r2SCAN gives the point defect Cl_{i} in ordered In0.25Al0.75P (P-43m, no. 215) (atomically ordered alloy) (remark: the guest may have taken a host atom's site) a Bader charge of the Cl atom (defect charge +3) of -0.93 e.